When Ti3CrRu4 in P4/mmm is calculated with PET-OMat-S (machine-learned potential), the bulk modulus B is 203 GPa.
When Cs2Sn2O3 in R-3m is calculated with SevenNet-0 (machine-learned potential), the bulk modulus B is 18 GPa.